Simulation summary

We ran r²SCAN+rVV10 on ZrO2 (polar orthorhombic Pca2₁) doped with Ca on 3.12% of the cation sublattice and charge-balanced by vacancies on 1.56% of O sites ((001) film, -3% biaxial strain, Zr31CaO63 SQS cell, single domain, axis 1 = long axis, axis 3 ∥ P (fluorite reference)) (remark: functionals disagree widely) and found that its clamped-ion term e33^(0) is 0.67 C/m2 and its internal-strain contribution to the piezoelectric constant e33 is -1.21 C/m2.

When wurtzite ZnO with 33.3% Cd on the cation sublattice (zero pressure, one Zn32Cd16O48 SQS, single-domain state) is calculated with r²SCAN+rVV10, the clamped-ion term e33^(0) is -0.66 C/m2, the internal-strain contribution to the piezoelectric constant e33 is 2.14 C/m2 and the clamped-ion elastic constant C33 is 272 GPa.

When Zn-Ti co-doped wurtzite GaN with 25% Zn and 25% Ti on the cation sites (zero pressure, one Ga24Zn12Ti12N48 SQS, single-domain state) is calculated with r²SCAN+rVV10, the clamped-ion term e33^(0) is -1.09 C/m2, the internal-strain contribution to the piezoelectric constant e33 is 2.14 C/m2 and the clamped-ion elastic constant C33 is 397 GPa.

We ran r²SCAN+rVV10 on ZrO2 in space group Pca2₁ (No. 29) (film orientation (101), biaxial strain +2%, domain state: single, tensor axes: 1 = long axis, 3 = P direction from the fluorite reference) and found that its clamped-ion term e33^(0) is 0.64 C/m2, its internal-strain contribution to the piezoelectric constant e33 is -2.35 C/m2 and its clamped-ion elastic constant C33 is 413 GPa.

We ran r²SCAN+rVV10 on wurtzite AlN with Zn on 2.08% of the cation sites and O on 2.08% of the anion sites (zero pressure, one Al47ZnN47O SQS, single-domain state) and found that its clamped-ion term e33^(0) is -0.44 C/m2, its internal-strain contribution to the piezoelectric constant e33 is 1.94 C/m2 and its clamped-ion elastic constant C33 is 471 GPa.

When wurtzite Al0.67Sc0.33N with Ga on 16.7% of the cation sites ((0001) film at +2% biaxial strain, one quasi-random Al24Sc16Ga8N48 cell, single domain) is calculated with r²SCAN+rVV10, the clamped-ion term e33^(0) is -0.46 C/m2, the internal-strain contribution to the piezoelectric constant e33 is 3.52 C/m2 and the clamped-ion elastic constant C33 is 340 GPa.

We ran r²SCAN+rVV10 on orthorhombic HfO2 (Pca21, No. 29) with 6.25% of its cations replaced by Y, one (001) cation plane being filled before the adjacent one is started, and 1.56% of its O sites left vacant to balance the charge (unstressed Hf30Y2O63 supercell, single-domain, long axis labelled 1, positive 3 along the polarization relative to the fluorite parent phase) and found that its clamped-ion term e33^(0) is 0.58 C/m2, its internal-strain contribution to the piezoelectric constant e33 is -1.97 C/m2 and its clamped-ion elastic constant C33 is 440 GPa.

We ran r²SCAN+rVV10 on HfO2 (polar orthorhombic Pca2₁) doped with Nd on 6.25% of the cation sublattice and charge-balanced by vacancies on 1.56% of O sites ((111) film, -2% biaxial strain, Hf30Nd2O63 SQS cell, single domain, axis 1 = long axis, axis 3 ∥ P (fluorite reference)) and found that its clamped-ion term e33^(0) is 0.59 C/m2, its internal-strain contribution to the piezoelectric constant e33 is -2.17 C/m2 and its clamped-ion elastic constant C33 is 467 GPa.

We ran r²SCAN+rVV10 on wurtzite Al0.75Sc0.25N with 16.7% Y on the cation sublattice ((0001) monodomain film, in-plane biaxial strain -3%, a single quasi-random Al28Sc12Y8N48 configuration) and found that its clamped-ion term e33^(0) is -0.69 C/m2, its internal-strain contribution to the piezoelectric constant e33 is 2.43 C/m2 and its clamped-ion elastic constant C33 is 373 GPa.

We ran r²SCAN+rVV10 on ZrO2 (polar orthorhombic Pca2₁) doped with Al on 6.25% of the cation sublattice and charge-balanced by vacancies on 1.56% of O sites ((111) film, +1% biaxial strain, Zr30Al2O63 SQS cell, single domain, axis 1 = long axis, axis 3 ∥ P (fluorite reference)) and found that its clamped-ion term e33^(0) is 0.55 C/m2, its internal-strain contribution to the piezoelectric constant e33 is -1.76 C/m2 and its clamped-ion elastic constant C33 is 428 GPa.

When polar orthorhombic (Pca21) HfO2 with Si on 6.25% of the cation sites, with the dopants filling adjacent cation planes in turn, normal to the polar phase's c axis (stress-free, Hf30Si2O64 cell, single domain, axis 1 the long one and 3 along the polarization as counted from fluorite) is calculated with r²SCAN+rVV10, the clamped-ion term e33^(0) is 0.56 C/m2, the internal-strain contribution to the piezoelectric constant e33 is -1.92 C/m2 and the clamped-ion elastic constant C33 is 471 GPa.

When Li-Nb co-doped wurtzite GaN with 16.7% Li and 16.7% Nb on the cation sites (zero pressure, one Ga32Li8Nb8N48 SQS, single-domain state) is calculated with r²SCAN+rVV10 (remark: the gap is narrow, which makes responses unsure), the clamped-ion term e33^(0) is -0.79 C/m2, the internal-strain contribution to the piezoelectric constant e33 is 1.93 C/m2 and the clamped-ion elastic constant C33 is 386 GPa.

We ran r²SCAN+rVV10 on wurtzite Ga0.75Sc0.25N with 2.08% Lu on the cation sublattice (zero pressure, one Ga35Sc12LuN48 SQS, single-domain state) and found that its clamped-ion term e33^(0) is -0.88 C/m2, its internal-strain contribution to the piezoelectric constant e33 is 2.45 C/m2 and its clamped-ion elastic constant C33 is 377 GPa.

We ran r²SCAN+rVV10 on wurtzite AlN with 33.3% In on the cation sublattice ((0001) monodomain film, in-plane biaxial strain +3%, a single quasi-random Al32In16N48 configuration) and found that its clamped-ion term e33^(0) is -0.44 C/m2, its internal-strain contribution to the piezoelectric constant e33 is 2.32 C/m2 and its clamped-ion elastic constant C33 is 374 GPa.

When wurtzite GaN with Sc on 41.7% of the cation sites ((0001) film at 0% biaxial strain, one quasi-random Ga28Sc20N48 cell, single domain) is calculated with r²SCAN+rVV10, the clamped-ion term e33^(0) is -0.86 C/m2, the internal-strain contribution to the piezoelectric constant e33 is 2.85 C/m2 and the clamped-ion elastic constant C33 is 336 GPa.

We ran r²SCAN+rVV10 on polar orthorhombic (Pca21) Hf0.5Zr0.5O2 with Y on 6.25% of the cation sites and compensating vacancies on 1.56% of the O sites ((111) film at +2% biaxial strain, one quasi-random Hf15Zr15Y2O63 cell, single domain, axis 1 the long one and 3 along the polarization as counted from fluorite) and found that its clamped-ion term e33^(0) is 0.57 C/m2, its internal-strain contribution to the piezoelectric constant e33 is -1.90 C/m2 and its clamped-ion elastic constant C33 is 413 GPa.